DFT results

## MgBe3O4 [Cm]
r2SCAN meta-GGA results
remark: doubtful: it includes the strain energy of another functional's geometry
energy of mixing ΔE_mix (reference states: BeO and MgO, both in space group P63mc): 138.1 meV/atom